DFT results

With DFT (PBEsol), we obtain for MnPt2Zn8 (#71) (remark: not the ground state; without LO-TO splitting) a highest Γ-point phonon frequency of 249 cm-1.
Calculations on MgIrAgIn (#216) with DFT (PBEsol) (remark: without LO-TO splitting) yield a highest Γ-point phonon frequency of 257 cm-1.
Calculations on Rh5Ni (#123) with DFT (PBEsol) (remark: without LO-TO splitting) yield a highest Γ-point phonon frequency of 257 cm-1.
Calculations on La2FePdO6 (#148) with PET-OMat-S (machine-learned potential) (remark: not the ground state; without LO-TO splitting) yield a highest Γ-point phonon frequency of 527 cm-1.
Calculations on Al4P2AsSb (#156) with DFT (PBEsol) (remark: without LO-TO splitting) yield a highest Γ-point phonon frequency of 425 cm-1.
Calculations on Zr4VN4 (#87) with PET-OMat-S (machine-learned potential) (remark: without LO-TO splitting) yield a highest Γ-point phonon frequency of 578 cm-1.
Calculations on Ir4Co (#166) with r2SCAN meta-GGA (remark: without LO-TO splitting) yield a highest Γ-point phonon frequency of 272 cm-1.
With DFT (PBEsol), we obtain for BaSr8Ca4 (#87) (remark: without LO-TO splitting) a highest Γ-point phonon frequency of 122 cm-1.
Calculations on La3Ag3In (#2) with DFT (PBEsol) (remark: doubtful: it relaxed to a cell whose proportions differ from the given one's by over 8%; without LO-TO splitting) yield a highest Γ-point phonon frequency of 175 cm-1.
Calculations on ordered SrMg0.8Zn0.2 (#123) with MACE-MPA-0 (machine-learned potential) (remark: without LO-TO splitting) yield a highest Γ-point phonon frequency of 160 cm-1.
With PET-OMAD-S (machine-learned potential), we obtain for AgAl8 (#139) (remark: without LO-TO splitting) a highest Γ-point phonon frequency of 281 cm-1.
Calculations on Zr4TaN4 (#87) with DFT (PBEsol) (remark: without LO-TO splitting) yield a highest Γ-point phonon frequency of 583 cm-1.